With GFN1-xTB (tight binding), we obtain for In5P4As [I-4m2] a volume of 27 Å^3/atom.
Calculations on Mo3Nb2Ti [Cmmm, #65] with HSEsol yield a calculated energy band gap of 0.0 eV.
With r²SCAN, we obtain for PdCo8 [I4/mmm] (+3% biaxial strain in the (001) plane) an ε_⊥ (normal to the (001) plane) of -3.831 %.
Calculations on MnTa3 [Cmmm, #65] with AM05 yield a DOS near E_F (about ±0.2 eV) of 0.881 states/eV per atom and an average band velocity magnitude at E_F of 4.306 10⁵ m/s.
Calculations on Hf2Mg2GeO8 [C2, #5] with GGA-PBEsol (remark: without LO-TO splitting) yield a highest Γ-point phonon frequency of 680 1/cm.
Calculations on TiCu3NaS4 [P-43m, #215] with GGA-PBEsol yield a volume of 19 Å^3/atom.
With rVV10, we obtain for InSbSSe2 [P3m1] a calculated energy band gap of 0.3 eV.
With SevenNet-l3i5 (machine-learned potential), we obtain for PdRbCsCl4 [Pmmm, #47] a min. optical phonon freq. at Γ (imag. as negative) of 46.22 1/cm.
With GGA-PBEsol, we obtain for ScAlN2 [R3m] (+2% uniaxial strain along [0001]) an a-axis length of 3.235 angstrom, a length of lattice vector c of 16.53 angstrom, a density ρ of 3.325 g/cm³, an average distance from each atom to its closest neighbor of 1.959 angstrom, a smallest first-neighbour distance of nitrogen of 1.915 angstrom and a d_max from N to its first coordination shell of 2.155 angstrom.
With GFN1-xTB (tight binding), we obtain for In4GaP4Sb [Imm2] (at 3 GPa) a min. optical phonon freq. at Γ (imag. as negative) of -36.22 1/cm.
With HSE, we obtain for Cd2Zn2SeTe3 [P-4m2] a calculated lowest direct band-gap energy E_dir of 1.607 eV.
With r²SCAN, we obtain for Al4AsSb3 [Amm2] (at 2 GPa) an a-axis length of 4.240 angstrom, a b-axis length of 8.484 angstrom, a length of lattice vector c of 11.98 angstrom, a density ρ of 4.222 g/cm³, an average distance from each atom to its closest neighbor of 2.550 angstrom and a smallest first-neighbour distance of aluminum of 2.485 angstrom.
Calculations on H4GeNCl3 [R3, #146] (at 2 GPa) with vdW-DF2 yield a min. optical phonon freq. at Γ (imag. as negative) of 60.61 1/cm.
With r²SCAN, we obtain for Hf2NbIrO8 [Cmm2] an E_form of -2.9 eV per atom.
Calculations on Ti2Tl2O7 [C2/m, #12] with N12 (remark: doubtful: it includes the strain energy of another functional's geometry) yield an E_form of -1.9 eV per atom.
Calculations on Hg5S2Se3 [R3m, #160] (in the Cd5S2Se3 lattice) with r²SCAN yield an average distance from each atom to its closest neighbor of 2.597 angstrom and an avg. NN distance at the Hg site (4 neighbors) of 2.613 angstrom.